First-principles data

Formula & Method & Remark & Separation from the next energy level [meV] \\
\hline
Ge-doped GaAs (2×10¹³ cm⁻³) under +0.3% strain & VASP (PBEsol) & the next with an even envelope & 9.98 \\